First-principles data

a-Ga-Zn-O (cation ratio Ga:Zn = 1:1), O vacancy (charge +1; the missing O was bonded to 1 Ga and 2 Zn; nearest metals Ga at 1.8 Å, Zn at 2.1 Å, Zn at 2.2 Å, Ga at 2.9 Å and Ga at 3.3 Å) by HSE06 (remark: not checked against measurements; a learned potential made the glass) → energy with respect to the mean of the two adjacent charge states (positive means this state is never stable) 0.94 eV
amorphous In-Ga-Zn oxide (In:Ga:Zn = 1:4:1), O vacancy holding one H (charge 0; as H on metal; the missing O was bonded to 1 In, 1 Ga and 2 Zn; nearest metals Zn at 1.7 Å, Zn at 1.9 Å, Ga at 2.2 Å, In at 2.4 Å and Ga at 3.5 Å) by HSE06 (remark: not checked against measurements; a learned potential made the glass) → energy with respect to the mean of the two adjacent charge states (positive means this state is never stable) 1.22 eV
a-Ga-Zn-O (cation ratio Ga:Zn = 1:5), O vacancy (charge +1; the missing O was bonded to 4 Zn; nearest metals Zn at 2.0 Å, Zn at 2.0 Å, Zn at 2.1 Å, Zn at 2.2 Å and Zn at 2.8 Å) by HSE06 (remark: not checked against measurements; a learned potential made the glass; it may ionize in a larger cell) → energy with respect to the mean of the two adjacent charge states (positive means this state is never stable) 0.32 eV
amorphous oxide with a metal composition of In:Ga:Zn = 1:3:2, O vacancy holding one H (charge 0; as H on metal; the missing O was bonded to 3 Ga; nearest metals Ga at 1.7 Å, Ga at 2.0 Å, Ga at 2.1 Å, Ga at 3.4 Å and Ga at 3.6 Å) by HSE06 (remark: not checked against measurements; a learned potential made the glass) → energy with respect to the mean of the two adjacent charge states (positive means this state is never stable) 0.59 eV
amorphous oxide with a metal composition of In:Ga:Zn = 1:3:6, O vacancy (charge +1; the missing O was bonded to 1 In and 2 Zn; nearest metals In at 2.0 Å, Zn at 2.5 Å, Zn at 2.9 Å, Zn at 2.9 Å and Zn at 3.0 Å) by HSE06 (remark: not checked against measurements; a learned potential made the glass; it may ionize in a larger cell) → energy with respect to the mean of the two adjacent charge states (positive means this state is never stable) 0.05 eV
a-In-Zn-O (cation ratio In:Zn = 1:2), O vacancy holding two H (charge +1; as two H on metals; the missing O was bonded to 2 In and 2 Zn; nearest metals Zn at 1.9 Å, In at 2.1 Å, In at 2.3 Å, Zn at 3.0 Å and Zn at 3.4 Å) by HSE06 (remark: not checked against measurements; a learned potential made the glass) → energy with respect to the mean of the two adjacent charge states (positive means this state is never stable) 1.90 eV
reduced-density amorphous InGaZnO4 (ρ = 4.75 g cm⁻³), O vacancy (charge +1; the missing O was bonded to 1 In and 2 Ga; nearest metals In at 1.7 Å, Ga at 1.8 Å, Ga at 2.3 Å, Ga at 3.2 Å and Ga at 3.6 Å) by HSE06 (remark: not checked against measurements; a learned potential made the glass) → energy with respect to the mean of the two adjacent charge states (positive means this state is never stable) 0.49 eV
amorphous In-Ga-Zn oxide (In:Ga:Zn = 1:2:1), O vacancy (charge +1; the missing O was bonded to 3 Ga; nearest metals Ga at 1.8 Å, Ga at 1.8 Å, Ga at 2.4 Å, Ga at 3.3 Å and Zn at 3.4 Å) by HSE06 (remark: not checked against measurements; a learned potential made the glass) → energy with respect to the mean of the two adjacent charge states (positive means this state is never stable) 0.63 eV
a-In-Ga-O (cation ratio In:Ga = 3:1), O vacancy (charge +1; the missing O was bonded to 1 In and 2 Ga; nearest metals Ga at 1.7 Å, Ga at 2.2 Å, In at 2.2 Å, In at 3.2 Å and Ga at 3.2 Å) by HSE06 (remark: not checked against measurements; a learned potential made the glass) → energy with respect to the mean of the two adjacent charge states (positive means this state is never stable) 0.50 eV
amorphous In-Ga-Zn oxide (In:Ga:Zn = 1:1:2), O vacancy holding two H (charge +1; as H2; the missing O was bonded to 2 In and 2 Zn; nearest metals In at 2.1 Å, Zn at 2.3 Å, In at 2.6 Å, Zn at 3.0 Å and Ga at 3.4 Å) by HSE06 (remark: not checked against measurements; a learned potential made the glass; it may ionize in a larger cell) → energy with respect to the mean of the two adjacent charge states (positive means this state is never stable) 1.68 eV
amorphous In-Ga oxide (In:Ga = 1:5), O vacancy holding one H (charge 0; as H on metal; the missing O was bonded to 1 In and 2 Ga; nearest metals In at 1.9 Å, Ga at 2.0 Å, Ga at 2.3 Å, Ga at 3.2 Å and Ga at 3.6 Å) by HSE06 (remark: not checked against measurements; a learned potential made the glass) → energy with respect to the mean of the two adjacent charge states (positive means this state is never stable) 1.24 eV
amorphous oxide with a metal composition of In:Ga:Zn = 5:1:6, O vacancy (charge +1; the missing O was bonded to 2 In and 2 Zn; nearest metals Zn at 2.0 Å, In at 2.0 Å, In at 2.1 Å, Zn at 2.2 Å and Zn at 3.1 Å) by HSE06 (remark: not checked against measurements; a learned potential made the glass; it may ionize in a larger cell) → energy with respect to the mean of the two adjacent charge states (positive means this state is never stable) 1.59 eV
a-In-Ga-O (cation ratio In:Ga = 2:1), O vacancy (charge +1; the missing O was bonded to 2 In and 2 Ga; nearest metals In at 1.8 Å, Ga at 2.0 Å, In at 2.3 Å, Ga at 2.8 Å and Ga at 3.4 Å) by HSE06 (remark: not checked against measurements; a learned potential made the glass; it may ionize in a larger cell) → energy with respect to the mean of the two adjacent charge states (positive means this state is never stable) 0.98 eV
a-In-Zn-O (cation ratio In:Zn = 5:1), O vacancy (charge +1; the missing O was bonded to 1 In and 2 Zn; nearest metals In at 1.7 Å, Zn at 2.1 Å, Zn at 2.7 Å, In at 3.6 Å and In at 3.6 Å) by HSE06 (remark: not checked against measurements; a learned potential made the glass) → energy with respect to the mean of the two adjacent charge states (positive means this state is never stable) 0.37 eV
amorphous oxide with a metal composition of In:Ga:Zn = 10:1:1, O vacancy (charge +1; the missing O was bonded to 4 In; nearest metals In at 2.2 Å, In at 2.3 Å, In at 2.4 Å and In at 2.7 Å) by HSE06 (remark: not checked against measurements; a learned potential made the glass; it may ionize in a larger cell) → energy with respect to the mean of the two adjacent charge states (positive means this state is never stable) 1.09 eV
amorphous oxide with a metal composition of In:Ga:Zn = 3:1:2, O vacancy (charge +1; the missing O was bonded to 1 In, 1 Ga and 2 Zn; nearest metals Ga at 2.0 Å, Zn at 2.1 Å, Zn at 2.3 Å, In at 2.6 Å and Ga at 3.3 Å) by HSE06 (remark: not checked against measurements; a learned potential made the glass) → energy with respect to the mean of the two adjacent charge states (positive means this state is never stable) 1.03 eV
amorphous oxide with a metal composition of In:Ga:Zn = 2:1:2, O vacancy holding two H (charge +1; as two H on metals; the missing O was bonded to 3 In and 1 Zn; nearest metals In at 2.0 Å, Zn at 2.1 Å, In at 2.3 Å, In at 2.5 Å and Zn at 3.6 Å) by HSE06 (remark: not checked against measurements; a learned potential made the glass; the structure isn't a minimum in HSE06) → energy with respect to the mean of the two adjacent charge states (positive means this state is never stable) 2.56 eV
amorphous oxide with a metal composition of In:Ga:Zn = 1:1:4, O vacancy (charge +1; the missing O was bonded to 1 In and 2 Zn; nearest metals Zn at 1.8 Å, In at 1.9 Å, Zn at 1.9 Å, Zn at 2.9 Å and In at 3.0 Å) by HSE06 (remark: not checked against measurements; a learned potential made the glass) → energy with respect to the mean of the two adjacent charge states (positive means this state is never stable) 0.79 eV
amorphous Ga-Zn oxide (Ga:Zn = 5:1), O vacancy holding one H (charge 0; as H on metal; the missing O was bonded to 2 Ga and 1 Zn; nearest metals Ga at 1.7 Å, Ga at 1.8 Å, Zn at 2.4 Å, Ga at 2.9 Å and Ga at 3.1 Å) by HSE06 (remark: not checked against measurements; a learned potential made the glass) → energy with respect to the mean of the two adjacent charge states (positive means this state is never stable) 2.11 eV